{"compound": "Pb3Sn2S3Te2", "space_group": "Cm", "system": "P-on-S substitution (next to 5 Pb and 1 Sn), sublattice concentration 1/9", "method": "r2SCAN meta-GGA", "remark": "doubtful", "substitution energy [eV]": 1.5}
{"compound": "CaMg4Pd2", "space_group": "P42/mnm", "system": "(001) slab, 4.4 Å thick", "method": "SCAN+rVV10", "computed band gap [eV]": 0.0}
{"compound": "Hf3VCo4Si4", "space_group": "Pm", "method": "r2SCAN meta-GGA", "formation energy [eV/atom]": -0.7}
{"compound": "AgZnAsO4", "space_group": "I-4", "system": "(100) slab, 7.5 Å thick", "method": "MACE-MPA-0+D3(BJ) (machine-learned potential)", "surface energy [J/m2]": 0.8}
{"compound": "B2 ZrCo", "space_group": "Pm-3m", "system": "neutral Zr-on-Co antisite defect, 32 atoms per supercell", "method": "r2SCAN meta-GGA", "remark": "not the ground state; doubtful: two programs disagree under PBEsol", "net spin moment of the cell [μB]": 15.95, "largest spin moment on one atom [μB]": 1.444}
{"compound": "wurtzite BP", "space_group": "P63mc", "system": "(10-10) surface, 16.5 Å film", "method": "DFT (PBEsol)", "surface energy [J/m2]": 1.7}
{"compound": "MnGaAl", "space_group": "Amm2", "system": "Sn-on-Al substitution (site 1 of 2), sublattice concentration 1/12", "method": "r2SCAN meta-GGA", "density of states within about 0.4 eV of the Fermi level [states/eV per atom]": 0.422, "spin polarisation near the Fermi level [%]": -14.84, "net spin moment of the cell [μB]": 23.86, "largest spin moment on one atom [μB]": 2.491}
{"compound": "chalcopyrite AgAlTe2", "system": "Ta-on-Al substitution, sublattice concentration 1/8", "method": "r2SCAN meta-GGA", "net spin moment of the cell [μB]": 2, "largest spin moment on one atom [μB]": 1.292}
{"compound": "BaCaZnS3", "space_group": "Cmcm", "system": "neutral vacancy on the Ca sublattice, 36 atoms per supercell", "method": "HISS", "remark": "doubtful", "net spin moment of the cell [μB]": 2}
{"compound": "SnTe3", "space_group": "P4/mmm", "method": "r2SCAN meta-GGA", "density of states within about 0.4 eV of the Fermi level [states/eV per atom]": 0.458}
{"compound": "Li2HgHF6", "space_group": "C2/m", "system": "neutral F vacancy (next to 1 Hg and 2 Li), 30-atom cell", "method": "DFT (PBEsol)", "density of states within about 0.4 eV of the Fermi level [states/eV per atom]": 0.188}
{"compound": "Cs3ClBr2", "space_group": "P-3m1", "system": "(10-10) slab, 17.4 Å thick", "method": "PBEsol+D3(BJ)", "ionization potential [eV]": 4.4}
{"compound": "HfNiSi3", "space_group": "Cmmm", "method": "DFT (PBEsol)", "formation energy [eV/atom]": -0.6}
{"compound": "InS", "system": "two-dimensional crystal", "method": "r2SCAN meta-GGA", "electron affinity [eV]": 4.5}
{"compound": "Sn2Si2CGe3", "space_group": "Cmm2", "method": "r2SCAN meta-GGA", "density of states within about 0.4 eV of the Fermi level [states/eV per atom]": 0.032, "shear modulus (Hill average) [GPa]": 57.14, "Young's modulus (Hill average) [GPa]": 138.9, "Poisson's ratio (Hill average)": 0.215, "Vickers hardness (empirical estimate) [GPa]": 8.628}
{"compound": "Nb3S4", "space_group": "P63/m", "system": "Ru-on-Nb substitution, sublattice concentration 1/12", "method": "r2SCAN meta-GGA", "lattice constant a [Å]": 9.647, "lattice constant c [Å]": 3.383, "mean distance from the doped site to its 8 nearest neighbours [Å]": 2.583, "change in volume per atom [%]": -0.245}